Calculated properties

Formula & Space group & Case & Theory & Remark & Result \\
\hline
Fe2Pt3Co7 & C2/m & - & HSE06 & - & formation enthalpy -0.46 eV per atom \\
CoGe6La & #123 & - & HSE06 & doubtful & electronic DOS in a window of about ±0.2 eV centered on the Fermi energy 0.448 states/eV per atom \\
GeIr2SiZr & #107 & under uniaxial strain of -1.5% in the [001] direction & r2SCAN & - & mean atomic volume 16.0 Å3/atom \\
Y2C3N6 & C2/m & +1.2% biaxial strain in the (001) plane & PBEsol & - & E_strain 1.653 meV/atom; mean in-plane stress σ∥ (positive = tensile) 1.939 GPa \\